K3Sr16Sm5As2S22 (C2/m); r2SCAN+rVV10; ρ 4.02 g/cc; ΔE vs. competing phases 28 meV atom⁻¹
Be3Ga4Si3B2N12 (#7); HSE06; theoretical VBM–CBM gap 5.9 eV